First-principles data

| compound | case | functional | remark | log_10 K (25 °C) |
|---|---|---|---|---|
| ligand substitution in aqueous medium ([Sn(C₂H₄NO₂)(OH)₃(H₂O)] + C₂H₅NO₂ ⇄ [Sn(C₂H₄NO₂)₂(OH)₂] + 2 H₂O) | ligand, in any protonation state: glycinate | r2SCAN-D4/SMD//B3LYP-D4 with no outer waters | not checked against measurements, and ωB97M-V/SMD's mean absolute error on binding constants is 9.3 log units | 5.9 |
| reaction [ReO₃(OH)(H₂O)] + C₆H₆O₂ ⇌ [ReO₃(C₆H₅O₂)(H₂O)] + H₂O in aqueous solution | ligand, in any protonation state: catecholate | PBE0-D3(BJ)/SMD//B3LYP-D4 with no outer waters | not checked against measurements, and ωB97M-V/SMD's mean absolute error on binding constants is 9.3 log units | -2.1 |
| aqueous-phase conversion of [TiO(C₂H₃O₂)(OH)₃(H₂O)]²⁻ to [TiO(C₂H₃O₂)₂(OH)₂]²⁻ with uptake of one C₂H₄O₂ and release of 2 H₂O | ligand, in any protonation state: acetate | ωB97M-V/SMD//B3LYP-D4 with 12 explicit outer waters plus a DLPNO-CCSD(T) correction found without them | not checked against measurements, and ωB97M-V/SMD's mean absolute error on binding constants is 2.5 log units | 5.5 |
| the aqueous equilibrium [TaO(OH)4(H2O)]⁻ + C6H6O3 ⇌ [TaO(C6H5O3)(OH)3]⁻ + 2 H2O | ligand, in any protonation state: maltolate | ωB97M-V/C-PCM//B3LYP-D4 with no outer waters | not checked against measurements, and ωB97M-V/SMD's mean absolute error on binding constants is 9.3 log units | 8.2 |